Computed values

a-Si$_{0.66}$La$_{0.34}$O$_{1.83}$ / r²SCAN+rVV10 (remark: a learned potential made the glass) / electronic dielectric constant ε$_{el}$: 2.92 / static permittivity ε$_s$: 9.82
a-Y$_{0.38}$Zn$_{0.36}$Si$_{0.26}$O$_{1.45}$ / r²SCAN+rVV10 (remark: a learned potential made the glass) / electronic dielectric constant ε$_{el}$: 3.39 / static permittivity ε$_s$: 12.7
amorphous Sn52In20W18Zn10 oxide / r²SCAN+rVV10 (remark: a learned potential made the glass) / electronic dielectric constant ε$_{el}$: 4.16 / static permittivity ε$_s$: 14.8
a-Se$_{0.48}$Ge$_{0.31}$Ga$_{0.11}$Te$_{0.1}$ / r²SCAN+rVV10 (remark: a learned potential made the glass) / electronic dielectric constant ε$_{el}$: 9.00 / static permittivity ε$_s$: 16.3
a-Ta$_{0.56}$Sc$_{0.44}$O$_{2.06}$ / r²SCAN+rVV10 (remark: a learned potential made the glass) / electronic dielectric constant ε$_{el}$: 4.34 / static permittivity ε$_s$: 19.2
a-Si$_{0.85}$Ti$_{0.15}$O$_x$ / r²SCAN+rVV10 (remark: a learned potential made the glass) / electronic dielectric constant ε$_{el}$: 2.38 / static permittivity ε$_s$: 4.66
amorphous Al58Si28Ca14 oxide / r²SCAN+rVV10 (remark: a learned potential made the glass) / electronic dielectric constant ε$_{el}$: 2.63 / static permittivity ε$_s$: 7.60
a-Si$_{0.41}$B$_{0.29}$Ca$_{0.16}$Y$_{0.14}$O$_{1.63}$ / r²SCAN+rVV10 (remark: a learned potential made the glass) / electronic dielectric constant ε$_{el}$: 2.56 / static permittivity ε$_s$: 7.24
amorphous silicon aluminum boron strontium oxynitride (Al/(Si+Al+B+Sr) = 0.15, B/(Si+Al+B+Sr) = 0.14, Sr/(Si+Al+B+Sr) = 0.13, N/(N+O) = 0.58) / r²SCAN+rVV10 (remark: a learned potential made the glass) / electronic dielectric constant ε$_{el}$: 3.29 / static permittivity ε$_s$: 8.50
amorphous Ga67In18Zn9Al6 oxide / r²SCAN+rVV10 (remark: a learned potential made the glass) / electronic dielectric constant ε$_{el}$: 3.71 / static permittivity ε$_s$: 12.2
a-Zn$_{0.62}$Ga$_{0.17}$Si$_{0.12}$In$_{0.09}$O$_{1.25}$ / r²SCAN+rVV10 (remark: a learned potential made the glass) / electronic dielectric constant ε$_{el}$: 3.72 / static permittivity ε$_s$: 12.1
a-Se$_{0.89}$Ge$_{0.11}$ / r²SCAN+rVV10 (remark: a learned potential made the glass) / electronic dielectric constant ε$_{el}$: 6.66 / static permittivity ε$_s$: 8.10
a-Ge$_{0.44}$Se$_{0.35}$As$_{0.21}$ / r²SCAN+rVV10 (remark: a learned potential made the glass) / electronic dielectric constant ε$_{el}$: 14.7 / static permittivity ε$_s$: 22.1
amorphous Si56Ti21Ca13B10 oxide / r²SCAN+rVV10 (remark: a learned potential made the glass) / electronic dielectric constant ε$_{el}$: 2.68 / static permittivity ε$_s$: 6.95
amorphous Zr70La30 oxide / r²SCAN+rVV10 (remark: a learned potential made the glass) / electronic dielectric constant ε$_{el}$: 4.51 / static permittivity ε$_s$: 26.5
a-Ta$_{0.27}$Te$_{0.73}$O$_{2.13}$ / r²SCAN+rVV10 (remark: a learned potential made the glass) / electronic dielectric constant ε$_{el}$: 4.51 / static permittivity ε$_s$: 26.9